According to DFT (r2SCAN), tin at the aluminum position (SnAl) in Ta2AlC MAX phase (1 in 8) has an electronic density of states near the Fermi level (within about 0.4 eV) of 0.322 states/eV per atom.
At the DFT-PBEsol level, a (10-10)-oriented surface of B8 BaO (16.2 Å film) shows a theoretical VBM–CBM gap of 1.06 eV. Experiment gives bulk BaO (Fm-3m) a band gap of 3.9 eV.
At the rev-vdW-DF2 level, intermetallic TiBi (space group P4/nmm) shows a V/N of 24.3 A^3/atom.
According to DFT (r2SCAN), hafnium palladium silicide (HfPdSi2) (space group Pmc2_1) has an a-axis lattice constant of 3.069 Å, a unit cell dimension b of 6.957 Å, a c-axis length of 6.062 Å, a D_calc of 8.751 g/cc, an average nearest-neighbor distance ⟨dNN⟩ of 2.565 Å and a shortest interatomic distance d_min of 2.502 Å.
According to DFT-PBEsol, chromium aluminum fluoride (CrAlF6) (space group R-3) has a bulk modulus B of 38 GPa.
At the DFT (r2SCAN) level, a neutral Zn-on-Cu antisite (next to 6 Cu, 5 La and 1 Zn) in La3Cu8Zn (space group P3m1) (36-atom cell, from the pure elements) shows an energy of formation of -0.41 eV.
At the DFT-PBEsol level, a neutral hydrogen interstitial (H_i) in potassium nickel bromide (K2NiBr5) (space group I4mm) (32-atom cell, from the pure elements) shows an energy of formation of 0.10 eV.
At the MACE-MPA-0 (machine-learned potential) level, a neutral arsenic-on-phosphorus antisite defect (AsP) (site 3 of 3) in In6P5As (space group C2) (36-atom cell, from the pure elements) shows an energy of formation of -0.05 eV.